Simulation summary

a-InGaZnO4 cooled at a rate of 270 × 10¹² K/s, In atom (bonded to 4 O at 2.02 to 2.13 Å), defect-free, quenched sample 1 by LAK on r²SCAN geometries (remark: such values missed their lab check, which had only other elements; a learned potential made the glass) => ¹¹⁵In NMR quadrupolar coupling parameter C_Q -200 MHz